We ran r2SCAN+rVV10 on orthorhombic CoMoRu5W (Amm2) and found that its D(E) averaged from about 0.4 eV below to about 0.4 eV above EF is 0.858 states/eV per atom. We ran r2SCAN+SOC on hexagonal AlSb2Y6 (P-62m) and found that its D(E) averaged from about 0.4 eV below to about 0.4 eV above EF is 1.201 states/eV per atom.